Simulation summary

Within HISS, an N vacancy near the interface of Si3N4 on Si(111) (2.9 Å into the amorphous Si3N4 from interface 2, at a site bonded to 3 Si, Fermi level at the VBM of Si, against N2 molecules) (remark: one site in one model; not checked against measurements) is found to have a defect formation energy in charge state +1 of 2.54 eV and a defect formation energy in charge state 0 of 3.91 eV.
gaseous WF5(OtBu) was studied in PBE0-D3(BJ), where its central-atom-to-ligand W-F distance equals 1.848 Å, its central-atom-to-ligand W-O distance equals 1.795 Å, its intrinsic atomic orbital (IAO) charge of the central W atom equals 2.37 e and its q(W) of the central atom from Bader analysis equals 3.49 e.
An O atom (bonded to 1 In, 1 Ga and 1 Zn; 2.36 Å from the defect) at an O vacancy holding one H (charge -1; as H on metal; the missing O was bonded to 2 Ga and 1 Zn; nearest metals Ga at 1.6 Å, Zn at 1.7 Å, Ga at 2.1 Å, Ga at 3.1 Å and Zn at 3.5 Å) in a-InGaZnO4 cooled at a rate of 3 × 10¹² K/s was studied in r2SCAN meta-GGA (remark: such values missed their lab check; a learned potential made the glass; it may ionize in a larger cell; metals trap two of the electrons, and in HSE06 such forms are almost never as stable as charge +1; the sign means little, as η is near 1), where its ¹⁷O quadrupole coupling C_Q (eQV_zz/h) equals -4.26 MHz and its quadrupole asymmetry parameter η equals 0.90.
Within a collision-limit estimate on ωB97M-V//PBE0-D3(BJ), the gas-phase reaction NbF4(NiPr2) → NbF4 + NiPr2 (remark: not checked against measurements) is found to have an upper-limit estimate of log10(k∞ / s⁻¹) at T = 200 °C of -12.4, an upper-limit estimate of log10(k∞ / s⁻¹) at T = 300 °C of -6.8 and an upper-limit estimate of log10(k∞ / s⁻¹) at T = 400 °C of -2.8.
the reaction AlH(dmap)* → Al(dmap)* + H* on Al/Ni-terminated NiAl(110) (dmap: 1-dimethylamino-2-propoxide) was studied in harmonic transition-state theory on rev-vdW-DF2 (remark: this method missed its lab check on barriers), where its log10(kf/s⁻¹) at 200 °C equals 11.9, its log10(kf/s⁻¹) at 300 °C equals 12.3, its log10(kf/s⁻¹) at 400 °C equals 12.5 and its 300 °C reverse rate constant per site at unit coverages, log10(k/s⁻¹) equals 11.3.
A Ga atom (bonded to 5 O; to 4 O without the defect; 3.47 Å from the defect) at an O vacancy holding one H (charge -1; as H on metal; the missing O was bonded to 2 In, 1 Ga and 1 Zn; nearest metals In at 2.0 Å, In at 2.2 Å, Ga at 2.2 Å, Zn at 2.3 Å and Ga at 3.5 Å) in amorphous oxide with a metal composition of In:Ga:Zn = 1:3:2 was studied in LAK on r2SCAN geometries (remark: such values missed their lab check; a learned potential made the glass; metals trap two of the electrons, and in HSE06 such forms are almost never as stable as charge +1), where its nuclear quadrupole coupling constant C_Q of ⁷¹Ga equals 4.2 MHz.
Mo(CH2CHCH2)Cp(CO)2 adsorbed on Mo(110) precovered with 11.4 H per nm² (1.75 nm² cell) was studied in RPBE//rev-vdW-DF2 (remark: the same calculation in rev-vdW-DF2 missed its lab check on clean surfaces; an adsorbed state may be short-lived), where its adsorption energy E_ads (negative = bound) equals -0.31 eV.
ZnO (P63mc) with Si on 1.39% of the Zn sites (5.9×10²⁰ cm⁻³) (periodic array of neutral dopants, at the undoped r2SCAN lattice, no spin-orbit coupling) was studied in TASK on r2SCAN geometries (remark: the same calculation in HSE06 missed its lab check), where its theoretical energy gap change due to doping, between the band edges of host character equals -0.094 eV.
Within CCSD(T)//ωB97X-D3(BJ), the gas-phase dissociative electron attachment e⁻ + BMe2Et → BMeEt + CH3⁻ (remark: not checked against measurements) is found to have a thermodynamic threshold (T = 0 K) of 4.34 eV.
Within r2SCAN+rVV10, wurtzite GaN with B on 12.5% of the cation sites (stress-free, one quasi-random Ga42B6N48 cell, single domain) (remark: functionals disagree widely) is found to have an e33 (clamped-ion) of -0.87 C/m² and an e33 (internal-strain contribution) of 1.15 C/m².
The etch step (*Ge)2GeBr2 + HF(g) → (*Ge)GeBr2F + *GeH (HF breaking the Ge-Ge back bond; once the site has reacted with 1 Br2) on Br-Ge(100) surface (2×1, 1 Br on each dimer atom) (1.28 nm² cell) was studied in rev-vdW-DF2//r2SCAN+rVV10 (remark: not checked against measurements; includes the strain of a crowded layer), where its adsorption energy ΔE_ads of the unreacted species (more negative = more strongly bound) equals -0.19 eV and its relative energy of the product at the best site found (separated reactants as zero) equals 0.49 eV.
The reaction Mo(CO)6 → Mo(CO)5* + CO at a full inhibitor layer of trichloro(propyl)silane (bound by Si(nPr)Cl3 + H* → SiC3H7Cl2* + HCl; 2.6 per nm²), less one molecule per cell, on a-Si3N4 with 4.3 NH2/nm² and 4.3 NH/nm² (1.16 nm² cell) was studied in r2SCAN+rVV10 (remark: not checked against measurements; its edge-sharing tetrahedra may be unusually reactive; one patch of a glass that a learned potential made; the slab has a lower form), where its transition-state energy referenced to the reactants at infinite separation equals 1.35 eV, its barrier height measured from the adsorbed state equals 1.87 eV, its inhibitor-induced shift in transition-state energy (inhibited minus uninhibited surface, each at its best site) equals 0.81 eV, its final-state energy with products adsorbed, relative to reactants at infinite separation equals 0.78 eV and its reaction energy from the separated reactants to the separated products equals 0.91 eV.